Computed values

| crystal | space group | case | theory | result | measured |
|---|---|---|---|---|---|
| Ga₂Al₂As₂PSb | No. 3 | - | GGA-PBEsol | hole eff. mass (directional harmonic avg.) 0.148 m₀; Voigt–Reuss–Hill shear modulus 38.99 GPa; polycrystalline Young's modulus (Hill) 98.24 GPa; ω_max(Γ) of the simulation cell 388.7 cm^-1; enthalpy of mixing ΔH_mix from the Cmm2 end members Ga₂Al₂As₃Sb and Ga₂Al₂P₃Sb 2.662 meV atom⁻¹; ν_VRH 0.260 | - |
| Hg₃GeO₄ | No. 1 | - | optPBE-vdW | mean atomic volume 19.0 Å3/atom | - |
| Si₂GeGa | No. 8 | - | HSE06 | mean atomic volume 19.2 Å3/atom | - |
| cubic Ca2Sn | Fm-3m | +2% uniaxial strain along [001], other dimensions held | TM | theoretical energy band gap 0.54 eV | unstrained Ca2Sn (PbCl2 type, Pnma): band gap 0.9 eV |
| BeCd₂Se₃ | No. 156 | - | r²SCAN | effective mass of electrons 0.14 m₀ | - |
| zircon-type YAsO4 | I41/amd | - | DD-RSH-CAM | theoretical energy band gap 7.90 eV | - |
| rutile stannic oxide | No. 136 | - | MS-PBEl | ΔH_f -1.61 eV per atom | formation enthalpy -138.8 kcal/mol (rutile) |
| Y₄NS₃ | No. 65 | - | MACE-MPA-0 (machine-learned potential) | frequency of the lowest Γ-point optical mode (negative values denote imaginary frequencies) 93.70 cm^-1 | - |
| AlRu | P4/mmm | - | GGA-PBEsol | λ_e-ph 0.359; electron mean free path λ (300 K) 8.979 nm | - |
| germanium(IV) sulfide | No. 122 | +1.2% biaxial strain in the (110) plane | HSE06 | theoretical energy band gap 3.79 eV | unstrained GeS2 (amorphous): optical gap 3.07 eV (298 K, Tauc gap) |
| ZnGaNO | No. 26 | - | vdW-DF-cx | mean atomic volume 11.9 Å3/atom | - |
| Lu2S | P63mc | - | HSE06 | compression modulus 71 GPa | - |